compound, space group, system, functional, result
CsCl-type AgLi (110), -, film thickness 11.1 Å, DFT (r2SCAN), D(E) averaged from about 0.2 eV below to about 0.2 eV above E_F 0.287 states/eV per atom
rhombohedral BiSbTe3, #160, "nanosheet, layer count 2", HSE06@PBE, calculated min. direct gap 0.722 eV
rhombohedral In5NP2As2 (11-20), #160, film thickness 6.2 Å, PET-OMat-S (machine-learned potential), surface energy 0.47 J m-2
3C-carborundum (110), -, "slab thickness 12.4 Å, H-passivated", DFT (r2SCAN), electron affinity 3.07 eV